Calculated properties

| crystal | symmetry | case | functional | remark | spin-up minus spin-down p occupation in the atom's PAW sphere [electrons] |
|---|---|---|---|---|---|
| polar orthorhombic HfO2 | Pca2_1, orthorhombic | magnesium–nitrogen defect pair (MgHf–NO), charge +2, spin 1/2, on the O site with 3 Hf at a mean 2.10 Å, about C1 symmetry, nucleus: O with 4 Hf at 2.12 to 2.28 Å, 2.55 Å from the atom with the most spin | HSE06 hybrid DFT | the electron may be partly the host's own | 0.011 |
| baddeleyite (O2Zr) | - | aluminum–aluminum defect pair (AlZr–AlZr), charge -1, spin 1/2, about C1 symmetry, nucleus: O with 1 Al at 1.84 Å and 2 Zr at 2.19 to 2.23 Å, 2.4 Å from the atom with the most spin | HSE06 hybrid DFT | this charge is never the stable one | 0.152 |
| zircon-type HfO4Si | - | fluorine–nitrogen defect pair (FO–NO), charge -1, spin 1/2, about Cs symmetry, nucleus: N with 1 Si at 1.63 Å and 2 Hf at 2.06 to 2.08 Å, part of the defect, 1.63 Å from the atom with the most spin | HSE06 hybrid DFT | this charge is never the stable one | 0.044 |
| cubic O3Y2 | - | calcium–hafnium defect pair (CaY–HfY), charge -1, spin 1/2, on the Y site with 6 O at a mean 2.28 Å and the Y site with 6 O at a mean 2.28 Å, about C1 symmetry, nucleus: O with 4 Y at 2.21 to 2.28 Å, 4.16 Å from the atom with the most spin | HSE06 hybrid DFT | - | 0.012 |
| ordered Hf0.5Zr0.5O2 | Pc, monoclinic | carbon–yttrium defect pair (CO–YHf), polar orthorhombic phase, Hf and Zr in alternate (001) planes, charge 0, spin 1/2, on the O site with 2 Hf and 2 Zr at a mean 2.19 Å, about C1 symmetry, nucleus: O with 2 Zr at 2.10 to 2.17 Å, 1 Hf at 2.18 Å and 1 Y at 2.23 Å, 2.89 Å from the atom with the most spin | HSE06 hybrid DFT | this charge is never the stable one | 0.009 |
| α-quartz O2Si | - | fluorine–zirconium defect pair (FO–ZrSi), charge 0, spin 1/2, about C1 symmetry, nucleus: O with 2 Si at 1.61 to 1.62 Å, 3.68 Å from the atom with the most spin | HSE06 hybrid DFT | this charge is never the stable one | 0.026 |
| GaN | - | gallium-site osmium (OsGa), charge +3, spin 1, about C3v symmetry, nucleus: N with 1 Os at 1.88 Å and 3 Ga at 2.08 Å, 1.88 Å from the atom with the most spin | HSE06 hybrid DFT | - | 0.101 |
| α-Al2O3 | R-3c, rhombohedral | fluorine–germanium defect pair (FO–GeAl), charge +1, spin 1/2, about C1 symmetry, nucleus: O with 3 Al at 1.85 to 1.98 Å and 1 Ge at 2.13 Å, 2.13 Å from the atom with the most spin | HSE06 hybrid DFT | this charge is never the stable one | 0.069 |